First-principles data

When an O atom (neighbours Ga at 1.87 Å (which has 4 O), Ga at 1.88 Å (4 O), In at 2.20 Å (5 O)) in amorphous InGaZnO4 of low density (5.24 g/cm³) (defect-free, quenched sample 8, 1 eV broadening, energy scale calibrated to ZnO's measured peak) is calculated with r2SCAN with half a core hole (remark: not checked against measurements; a learned potential made the glass), the peak cross-section of the O K-edge absorption (1st of 3 peaks) is 1.16 Mb, the peak cross-section of the O K-edge absorption (2nd of 3 peaks) is 1.02 Mb and the peak cross-section of the O K-edge absorption (3rd of 3 peaks) is 0.44 Mb.